Calculated properties

B3LYP-D4/C-PCM predicts that the first intermediate in the aqueous cleavage of the Si-O bond of SiF3-OSi(OH)3 (a cluster model of SiO2) by water (helped by NH4⁺) (3 further explicit waters, etchant at 1 mol/L, associative path; at this point: adduct) has a Si–O_LG distance (LG: leaving group) of 1.628 Å.
B3LYP-D4/C-PCM gives the second transition state in the aqueous cleavage of the Si-O bond of Si(CH3)2(OH)-OSiH3 (a cluster model of a low-k organosilicate) by OH⁻ (3 further explicit waters, etchant at 1 mol/L, associative path; at this point: Si-O breaks) a Si–O_LG distance (LG: leaving group) of 2.297 Å and an imaginary frequency magnitude of 154 cm⁻¹.
B3LYP-D4/C-PCM gives the first intermediate in the aqueous cleavage of the Si-O bond of Si(OSiH3)2(OH)-OSiH3 (a cluster model of SiO2) by H3PO4 with H3O⁺ (3 further explicit waters, etchant at 1 mol/L, its parts already together, associative path; at this point: adduct) a Si–O_LG distance (LG: leaving group) of 1.650 Å.
B3LYP-D4/C-PCM predicts that the first transition state in the aqueous cleavage of the Si-O bond of Si(OH)3-OSiH3 (a cluster model of SiO2) by OH⁻ (4 further explicit waters, etchant at 1 mol/L, associative path; at this point: Si-O forms and H transfer) has a Si–O_LG distance (LG: leaving group) of 1.664 Å, an imaginary frequency magnitude of 199 cm⁻¹, a bond-forming Si–O distance of 2.380 Å and an attack angle relative to the bond to the leaving group of 176 deg.
B3LYP-D4/C-PCM predicts that the intermediate in the aqueous cleavage of the Si-O bond of Si(OH)3-OZr(OH)3 (a cluster model of a silicate of Zr) by F⁻ (3 further explicit waters, etchant at 1 mol/L, associative path; at this point: adduct) has a Si–O_LG distance (LG: leaving group) of 1.807 Å, a d(Si–F) of the new bond of 1.733 Å and a ∠(new ligand–central atom–leaving group) of 177 deg.
B3LYP-D4/C-PCM predicts that the first transition state in the aqueous cleavage of the Si-O bond of Si(OH)2-O in the ring Si(OH)2O(SiH2O) (a cluster model of strained SiO2) by water (helped by H3PO4) (3 further explicit waters, etchant at 1 mol/L, associative path; at this point: Si-O forms) has a Si–O_LG distance (LG: leaving group) of 1.697 Å, an imaginary frequency magnitude of 97 cm⁻¹, a bond-forming Si–O distance of 2.401 Å and an attack angle relative to the bond to the leaving group of 78 deg.
B3LYP-D4/C-PCM gives the third intermediate in the aqueous cleavage of the Si-O bond of SiF3-OAs(OH)2 (a cluster model of arsenic-doped oxide) by water (3 further explicit waters, in pure water, associative path; at this point: adduct) a Si–O_LG distance (LG: leaving group) of 1.723 Å.
B3LYP-D4/C-PCM predicts that the second intermediate in the aqueous cleavage of the Si-O bond of Si(OH)3-OSiH3 (a cluster model of SiO2) by water (helped by H2PO4⁻) (3 further explicit waters, etchant at 1 mol/L, associative path; at this point: adduct) has a Si–O_LG distance (LG: leaving group) of 1.775 Å.